Calculated properties

SbBN2 in P3m1 was studied in PBEsol, where its density of states N(E) averaged over approximately EF ± 0.2 eV equals 0.231 states/eV per atom and its average Fermi velocity equals 4.482 10⁵ m/s.

Within BLYP, elemental ruthenium in Im-3m is found to have a density of states N(E) averaged over approximately EF ± 0.2 eV of 2.206 states/eV per atom and an average Fermi velocity of 3.379 10⁵ m/s.

MgLi2 in Fd-3m was studied in PBE, where its density of states N(E) averaged over approximately EF ± 0.2 eV equals 0.536 states/eV per atom.

Within vdW-DF-C09, Ag2In in P63/mmc is found to have a density of states N(E) averaged over approximately EF ± 0.2 eV of 0.236 states/eV per atom.

Ag3Cu3Sn2 in Pm was studied in revPBE, where its density of states N(E) averaged over approximately EF ± 0.2 eV equals 0.230 states/eV per atom.

TiTaCoAl in Pmmm was studied in r2SCAN, where its density of states N(E) averaged over approximately EF ± 0.2 eV equals 0.993 states/eV per atom and its average Fermi velocity equals 3.391 10⁵ m/s.

ScTe in P63/mmc (+2% uniaxial strain along [0001]) was studied in r2SCAN (remark: doubtful: the average over energy may be far from the value at the Fermi level itself, and can even change the other way), where its density of states N(E) averaged over approximately EF ± 0.2 eV equals 0.635 states/eV per atom.

Within rSCAN, Si2GeC in P-4m2 is found to have a density of states N(E) averaged over approximately EF ± 0.2 eV of 0.183 states/eV per atom and an average Fermi velocity of 5.017 10⁵ m/s.

TaWAl6 in P-6m2 (on the lattice of TaWCu6) was studied in PBEsol, where its density of states N(E) averaged over approximately EF ± 0.2 eV equals 0.443 states/eV per atom.

palladium ditelluride in P-3m1 (at 1.5 GPa) was studied in PBEsol, where its density of states N(E) averaged over approximately EF ± 0.2 eV equals 0.492 states/eV per atom.

Within PBE, cadmium tin nitride in R3m is found to have a density of states N(E) averaged over approximately EF ± 0.2 eV of 0.169 states/eV per atom and an average Fermi velocity of 1.945 10⁵ m/s.

Within PBE, TaMo7 in C2/m (at 16 GPa) is found to have a density of states N(E) averaged over approximately EF ± 0.2 eV of 0.543 states/eV per atom.

disilver telluride in Cmce was studied in PBE+D3(BJ), where its density of states N(E) averaged over approximately EF ± 0.2 eV equals 0.093 states/eV per atom.

CdNiO2 in R-3m was studied in PBEsol (remark: doubtful), where its density of states N(E) averaged over approximately EF ± 0.2 eV equals 0.068 states/eV per atom and its spin polarisation in the vicinity of the Fermi level equals 36.02 %.

Within optB86b-vdW, NbAl in Cmme (on the lattice of WAl) is found to have a density of states N(E) averaged over approximately EF ± 0.2 eV of 0.412 states/eV per atom and an average Fermi velocity of 5.705 10⁵ m/s.

Within r2SCAN, Ni4PtSi3 in R3 is found to have a density of states N(E) averaged over approximately EF ± 0.2 eV of 0.455 states/eV per atom.